r2SCAN gives a Ga atom (bonded to 4 O; 3.48 Å from the defect) at an O vacancy (charge 0; the missing O was bonded to 1 In, 1 Ga and 2 Zn; nearest metals In at 1.5 Å, Zn at 2.2 Å, Zn at 2.3 Å, Ga at 2.7 Å and Zn at 3.5 Å) in amorphous In-Ga-Zn oxide (In:Ga:Zn = 1:1:2) (remark: such values missed their lab check; a learned potential made the glass) a C_Q(⁷¹Ga) of 24.5 MHz and an EFG tensor asymmetry of 0.47.
LDA gives O-deficient, Co-doped monoclinic HfO2 (P21/c), 6.25% of cation sites holding Co and 3.12% of O sites empty for charge neutrality (zero pressure, one Hf30Co2O62 SQS) (remark: not checked against measurements; the gap is narrow, which makes responses unsure) an ε_∞ (mean) of 5.09.
RPBE predicts that Si dangling bond back-bonded to two Si and one O near the interface of the HfO2/SiO2/Si(001) stack (0.5 Å into the Si from interface 4, the lower (001) face of Si against SiO2, total charge 0, reaction: among the atoms of Si-H + HF, a step that breaks Si-H, O-H and Hf-F and forms Si-F, Hf-H and H-H) (remark: one path at one site in one model; a more direct path may be much lower; the start differs between HSE06 and r2SCAN; not checked against measurements) has an E_TS − E_IS of 1.54 eV.
LAK on r2SCAN geometries gives a Zn atom (bonded to 4 O; 3.61 Å from the defect) at an O vacancy holding one H (charge -1; as H on metal; the missing O was bonded to 2 In and 2 Ga; nearest metals Ga at 1.8 Å, Ga at 2.2 Å, In at 2.3 Å, In at 2.3 Å and Ga at 3.4 Å) in amorphous In-Ga-Zn oxide (In:Ga:Zn = 4:1:1) (remark: such values missed their lab check; a learned potential made the glass; the structure isn't a minimum in HSE06; it may ionize in a larger cell; metals trap two of the electrons, and in HSE06 such forms are almost never as stable as charge +1; the sign means little, as η is near 1) a ⁶⁷Zn NQCC (C_Q) of -20.4 MHz.